Calculations on wolframite-type scandium tantalate (-1% uniaxial strain along [100]) with PBEsol (remark: without LO-TO splitting) yield a highest phonon wavenumber at q = 0 (without LO–TO splitting) of 820 cm-1.